Calculated properties

formula & symmetry & case & theory & result \\
\hline
AlAg$_2$Co$_3$ & C2/m & - & DFT-PBEsol & shortest interatomic distance d$_{min}$ 2.392 Å \\
SnCu$_2$Pd$_6$Sr$_4$Sb$_7$ & P1 & closely spaced dopants & DFT (r2SCAN) & mean density of states in a window of roughly ±0.4 eV centred on E$_F$ 0.403 states/eV per atom \\